DFT results

Compound & Space group & Theory & Unit-cell edge length a [angstrom] & Unit-cell edge length c [angstrom] \\
\hline
hexagonal CaLaSn & P6$_{3}$/mmc & DFT (PBE) & 5.506 & 7.182 \\